β′-NbRu(101)/half-Heusler YNiSb(110) interface, coincidence cell 2 | r²SCAN+rVV10 (remark: this method failed a lab check: work of separation) | work of interfacial separation: 2.77 J/m²
Pmc21 ScAlN2(110) [wurtzite (10-10)] on P3221 SiO2(10-11), fit 2 | r²SCAN+rVV10 with HSE06 band edges | VBM of the film relative to the substrate: 2.59 eV | CBM of the film relative to the substrate: -1.07 eV
corundum-type alumina(01−12) with a chromium(110) overlayer | r²SCAN+rVV10 with HSE06 band edges | Schottky barrier Φn: 3.76 eV
hexagonal molybdenum ditelluride (0001)/tetragonal Cu2CdSiTe4(001) interface | r²SCAN+rVV10 | work of interfacial separation: 0.330 J/m² | minimum interfacial distance: 2.64 Å | dipole-induced potential shift at the interface: -0.357 eV
ML bismuth selenide/antimony(0001) interface | r²SCAN+rVV10 with HSE06 band edges (remark: this method failed a lab check: a barrier's change between two contacts, against spectra) | Schottky barrier Φp: 1.67 eV
fcc silver(110)/monoclinic NdCuS2(001) interface | r²SCAN+rVV10 (remark: this method failed a lab check: work of separation) | work of interfacial separation: 0.988 J/m²
Im-3m V(110) on Pnnm PtGe2(110), fit 3 | r²SCAN+rVV10 | work of interfacial separation: 3.34 J/m² | minimum interfacial distance: 2.37 Å | V_CPD: 0.596 eV
fcc thorium(110)/Mn5Si3-type Y5Si3(10-10) interface | r²SCAN+rVV10 | work of interfacial separation: 2.57 J/m² | minimum interfacial distance: 3.01 Å | V_CPD: 0.160 eV
Sc6SeO12 (No. 148) | r²SCAN | work of adhesion at the interface with Ag(001) calculated with the r2SCAN functional: 0.84 J/m² | γ_int with Ag(001) (r2SCAN): 1.13 J/m² | r2SCAN wetting ratio with Ag(001): 0.42
orthorhombic Hf3AlN(021)/tetragonal barium trisulfide (100) interface, coincidence cell 2 | r²SCAN+rVV10 (remark: this method failed a lab check: work of separation) | work of interfacial separation: 3.73 J/m²
R-3m RbHoSe2(0001) on I-42d CuInSe2(110) | r²SCAN+rVV10 | work of interfacial separation: 0.322 J/m² | minimum interfacial distance: 3.35 Å | dipole-induced potential shift at the interface: -2.98 eV
Pnma IrGe(001) on Pca21 HfO2(100) | r²SCAN+rVV10 | minimum interfacial distance: 1.89 Å | dipole-induced potential shift at the interface: 0.128 eV
I4/mmm Pt2Si(100) on P4/mbm KAlF4(102) | r²SCAN+rVV10 (remark: this method failed a lab check: work of separation) | work of interfacial separation: 0.273 J/m²
film of tetragonal bismuth oxyselenide (101) on trigonal SrMg2As2(0001), coincidence cell 2 | r²SCAN+rVV10 with HSE06 band edges | VBM of the film relative to the substrate: -0.771 eV | CBM of the film relative to the substrate: -1.68 eV
orthorhombic platinum silicide (011)/tetragonal germanium dioxide (100) interface | r²SCAN+rVV10 | minimum interfacial distance: 1.66 Å | dipole-induced potential shift at the interface: -1.15 eV
CuGa3P2Se2 (No. 115) | r²SCAN | ΔHf: -0.54 eV/atom